Within GGA-PBEsol, monoclinic SbAlN2 (Cm) is found to have a density of 4.891 g/cm³, a mean distance to the nearest neighbour of 1.915 Å, a lattice constant a of 14.75 Å, a lattice constant b of 3.199 Å, a lattice constant c of 7.864 Å and a β of the conventional cell of 104.0 °.
Within GGA-PBE, AuScO3 (C2/c) is found to have a density of 7.210 g/cm³, a mean distance to the nearest neighbour of 2.034 Å, a lattice constant a of 3.979 Å, a lattice constant b of 10.70 Å, a lattice constant c of 6.536 Å and a β of the conventional cell of 106.3 °.
tetragonal TiPbO2Te (P4/mmm) was studied in GGA-PBE, where its density equals 7.261 g/cm³, its mean distance to the nearest neighbour equals 2.378 Å, its lattice constant a equals 4.121 Å, its lattice constant c equals 5.584 Å and its mean distance from the Te site to its 6 nearest neighbours equals 2.873 Å.
Within r²SCAN, cubic LaK3Cl6 (Fm-3m) is found to have a density of 2.107 g/cm³, a mean distance to the nearest neighbour of 3.029 Å, a lattice constant a of 11.39 Å and a mean distance from the Cl site to its 2 nearest neighbours of 2.848 Å.